Computed values

Compound	Space group	System	Method	Remark	Result
As$_{2}$GaIn	-	struck As lattice atom, CuAu-ordered zinc blende structure, bonded to 2 Ga and 2 In, 144-atom cell at 0 K, kicked along [1 -0.47 -0.69], 56° from pointing at a bonded neighbour, on a line that passes 1.2 Å from the In atom 4.8 Å ahead	r²SCAN molecular dynamics	not checked against measurements	threshold displacement energy for any permanent damage 12.5 eV; TDE for Frenkel pair production (PKA or any other atom) 12.5 eV
oxidative reaction between the HO$_{2}$⁻ ion and the Ge–H bond of GeH(SiH$_{3}$)$_{2}$–H (model cluster for SiGe) in aqueous medium	-	3 further explicit waters, etchant at 1 mol/L, one-step oxidation	ωB97M-V/C-PCM//B3LYP-D4	this method missed its lab check; probably too high, as this functional overestimates saddles with a long O-O bond	Gibbs free energy of activation from the separated reactants, Ge–O and H–O forming, Ge–H and O–O breaking, H transferred, T = 25 °C 141.9 kJ/mol
reaction Al(N(CH3)2)2(Cp)* → Al(N(CH3)2)2* + (Cp)* on Al/Cu-terminated η2-CuAl(001) (axes b < c < a)	-	-	rev-vdW-DF2	this method puts whole depositions too far uphill; an adsorbate's ring lies on the surface, and has nearly left its metal	reaction energy with each species adsorbed separately -0.32 eV
decomposition of surface-bound RuOF4 to surface-bound RuF4 and O on Ru(0001) with 15.7 coadsorbed Zn atoms per nm²	-	slab area 1.02 × 10⁻¹⁴ cm² per cell	RPBE//rev-vdW-DF2	an adsorbed state may be short-lived; the barrier may be far too high, as the path may not begin at the reactant's lowest pose	forward activation barrier from the adsorbed reactant 0.94 eV
alpha-quartz GeO2	P3121	N on O's site next to Y on Ge's site, in its lowest form at each charge	DFT-HSE06	the supercell may bias an open shell's anisotropy; not checked against measurements	strain derivative of the formation energy in charge state 0 under tensile biaxial strain in the (001) plane -99 meV/%; strain sensitivity of the defect formation energy under [100] uniaxial tensile stress, signed minimum over orientations (q = 0) -75 meV/%; rate of change of the formation energy with uniaxial-stress tensile strain along [100], q = 0, highest value over orientations 32 meV/%
gas-phase reaction CH3CH2N(CH3)CH3 → CH3CH2NCH3 + CH3	-	-	CCSD(T)//PBE0-D3(BJ)	not checked against measurements	ΔH$_{r}$(T = 298 K) 322.9 kJ/mol
loss of one H atom from adsorbed CH$_{3}$C(CH)OH to the Ir(100) surface, leaving CH$_{3}$C(CH)O* and H*	-	-	rev-vdW-DF2	-	O-H bond length in the transition state (breaking bond) 1.35 angstrom; ν‡ (magnitude of the imaginary frequency, fixed slab) 1120 1/cm; q$_{ads}$(TS), net Bader charge -0.28 e; ZPE correction to the forward barrier -0.18 eV
NTi	-	manganese–vacancy defect pair (Mn$_{Ti}$–V$_{Ti}$), in the lowest form on its migration path	DFT-r2SCAN	not checked against measurements	m$_{loc}$ (solute) 3.8 μB; defect-induced change in total magnetic moment 4.2 μB
H/Si$_{0.5}$Ge$_{0.5}$(100)-(2×1) at a coverage of one H on each dimer atom	-	etch step (*Ge)(*Si)Si(OH)2 + H2O(g) + H2O(g) → (*Ge)Si(OH)3 + *SiH + H2O(g) (H2O breaking the Si-Si back bond, with a second H2O as the proton's relay; once the site has reacted with 1 H2O), at the Si that starts bonded to O at 1.64, O at 1.65, Si at 2.36 and Ge at 2.41 Å, whose 2.36 Å bond breaks, 1.22 nm² cell	r²SCAN+rVV10	one random arrangement of the alloy; other bonds change too	zero-point energy correction to the reaction energy from separated reactants to separated products 0.01 eV
hydroxylated anatase TiO2(001), with 4.7 terminal OH per nm²	-	Ti atom (in C12H21O2Ti; bonded to 2 O and 5 C, and to O of the surface) of the adsorbed product of the step O-H* + Ti(C5Me5)(OMe)3 → O-Ti(C5Me5)(OMe)2* + MeOH, coverage 0.78 per nm²	PBEsol ΔSCF on r²SCAN+rVV10 geometries	its lab check passed, but had no case like this; the real surface's full reconstruction is left out; the product may have lower forms; less sure for a transition metal in a compound	E$_{B}$(Ti 2p3/2) − E$_{B}$(substrate Ti 2p3/2) -1.34 eV
alpha-cristobalite SiO$_{2}$(101) with mixed OSiMe3/OH termination (2.4 and 2.4 groups/nm², respectively)	-	band of the symmetric C-H stretch of CH3 bonded to Si (2 modes per cell) at the reacting site before the step O-H* + SiMe3(NMe2) → O-SiMe3* + HNMe2, 1.6 nm² cell	rev-vdW-DF2	one of several forms of this termination	avg. bond length (stretching bonds) 1.104 angstrom
H$_{2}$ adsorbed on bare rutile-phase SnO$_{2}$(110)	-	coverage 0.78 per nm², reacted: split into H (on O) and H (on Sn), 1 H-H bond opened	rev-vdW-DF2//r²SCAN+rVV10	depends on the slab's thickness; other products may be lower	reactive adsorption energy from the gas (negative if exothermic) -1.06 eV
diamond cubic Si	Fd-3m	Au on Si's site next to Se on Si's site, net spin 1 μB at charge 0 and 0 μB at charge -1	HISS	this method missed its lab check	acceptor ionization energy (0/-1) 1.18 eV; transition level ε(0/-1) measured down from the CBM 0.24 eV
bare Cu(110) slab	-	Cl atom (in ClMoO2; bonded to Mo, and to Cu of the surface) of the adsorbed product of the step MoO2Cl2 → MoO2Cl* + Cl*, coverage 0.93 per nm²	r²SCAN ΔSCF on r²SCAN+rVV10 geometries	not checked against measurements; not fully relaxed in its magnetic state; the product may have lower forms	Cl 2p3/2 binding energy shift relative to Cl bonded to Mo in gas-phase MoO$_{2}$Cl$_{2}$ (work function of the adsorbate-free surface added) -3.12 eV; Cl 2p3/2 BE shift, initial-state part (adsorbate-free surface WF added, reference: Cl bonded to Mo in gas-phase MoO$_{2}$Cl$_{2}$) -0.36 eV; Cl 2p3/2 BE shift due to final-state effects, referenced to Cl bound to Mo in MoO$_{2}$Cl$_{2}$ vapor (WF of the adsorbate-free surface added to the BE) -2.76 eV
the reaction HCHO* → CH2* + O* on Mo(110) precovered with 1.7 PhEt per nm²	-	1.75 nm² cell, PhEt: ethylbenzene	harmonic transition-state theory on optB88-vdW//rev-vdW-DF2	the same calculation in rev-vdW-DF2 missed its lab check on clean surfaces' barriers; the search may have missed a lower arrangement of the layer; any barrier to entering the layer is left out	log10 γ (reaction probability per gas-phase collision with the surface, no blocking by the layer, 300 °C) 0.0
amorphous gallium zinc oxide with an atomic Ga:Zn ratio of 1:1	-	O atom (bonded to 2 Ga and 1 Zn; to 2 Ga and 2 Zn without the defect; 1.68 Å from the defect) at an O vacancy holding one H (charge -1; as H on metal; the missing O was bonded to 1 Ga and 2 Zn; nearest metals Zn at 1.5 Å, Zn at 2.1 Å, Ga at 2.7 Å, Ga at 2.9 Å and Ga at 3.4 Å)	DFT-r2SCAN	not checked against measurements; a learned potential made the glass; metals trap two of the electrons; without the cell's charged background, about 0.2 eV higher per unit of positive charge; with the core hole its sign may differ	initial-state O 1s core-level shift (CLS) from the mean O binding energy in the defect-free film -0.35 eV; O 1s BE shift (initial state only, same atom, defective minus pristine) -0.45 eV
pseudomorphic Si0.75Ge0.25 on Si(001)	-	Ge atom (bonded to 4 Si at 2.39 to 2.40 Å; 3.8 Å from the defect's centre; 6.2 Å into the Si0.75Ge0.25 from the other interface) at a Ge vacancy (charge 0; 7.6 Å into the Si0.75Ge0.25 from the interface) in a stack	DFT-HSE06	one small model of the interface	q_Ge (IAO, ground state) -0.09 e
bixbyite O$_{3}$Y$_{2}$	-	nitrogen–silicon defect pair (N$_{O}$–Si$_{Y}$), charge +2, on the Y site with 6 O at 2.25 to 2.33 Å	DFT-r2SCAN	such values missed their lab check	initial-state O 1s core-level binding energy shift relative to the pristine crystal for an atom 3.5 Å from the defect center 0.56 eV; initial-state O 1s core-level binding energy shift relative to the pristine crystal for an atom 3.6 Å from the defect center 0.69 eV; initial-state O 1s core-level binding energy shift relative to the pristine crystal for an atom 4.6 Å from the defect center 0.35 eV; initial-state O 1s core-level binding energy shift relative to the pristine crystal for an atom 4.7 Å from the defect center 0.43 eV
α-Al$_{2}$O$_{3}$	R-3c	rhenium-for-aluminum substitution (Re$_{Al}$), charge -2, atom: O with 3 Al at 1.77 to 1.90 Å and 1 Re at 2.16 Å, 2.2 Å from the defect	HSE06 ΔSCF on r²SCAN geometries	such values missed their lab check	O 1s BE shift vs. pristine crystal -1.57 eV
amorphous InGaZnO$_{4}$ with a surface OH density of 6.9 nm⁻²	-	band of the C-C stretch of CH3 bonded to C (mixed with the rock of CH3 bonded to C; the 2nd highest in wavenumber of 3 such; one mode per cell) at the reacting site before the step O-H* + O-SiH2(NHtBu)* → (O)2SiH2* + tBuNH2 (earlier: SiH2(NHtBu)2 binds at O-H and loses NHtBu as tBuNH2), 1.2 nm² cell	DFT-PBEsol	not checked against measurements; one small patch, and a learned potential made the glass; rough, from few k-points	in-plane infrared intensity I$_{x}$ + I$_{y}$ per cell 55 km/mol
the reaction OH* → H* + O* on Si-terminated Mo3Si(110) precovered with 11.8 O per nm²	-	1.35 nm² cell	rev-vdW-DF2	the layer has a lower arrangement that the search missed; the surface itself rearranges; the layer rearranges into a higher form than its reference, and a lower one may exist	O-H bond length in the transition state (breaking bond) 1.41 angstrom; ν‡ (magnitude of the imaginary frequency, fixed slab) 1145 1/cm; q$_{ads}$(TS), net Bader charge -1.27 e; ZPE correction to the forward barrier -0.15 eV
amorphous HfO$_{2}$ surface with an F coverage of 6.7 nm⁻²	-	ligand transfer F* + SiCl(CH3)3 → Cl* + SiF(CH3)3, which hands Cl to a top Hf atom (originally bonded to 5 F and 1 O), 1.19 nm² cell	ωB97M-V//r²SCAN+rVV10	r2SCAN+rVV10 missed its lab check on barriers; a more strongly bound state lies off this path; one patch of a glass that a learned potential made; the barrier may be largely the molecule's release from another site; the surface is metastable, as it has a lower form	largest cumulative energy rise from any state to a later one on the reaction and desorption pathway 0.94 eV
a parallel bilayer of CdI2-type CaCl2 sliding from AbC AbC to AbC BcA stacking	-	sites lettered from the bottom, anions in capitals	DFT (LDA)	not checked against measurements; the LDA lacks long-range dispersion	interlayer binding energy (in AbC BcA stacking) 7.40 meV/Å²
Al$_{3}$GaP$_{4}$	P-43m	iridium-for-gallium substitution (Ir$_{Ga}$), an ordered alloy	r²SCAN with HSE06 band edges	such peaks were too low in GaN	peak photon energy emitted if electron capture by the +1 charge state is radiative 1.08 eV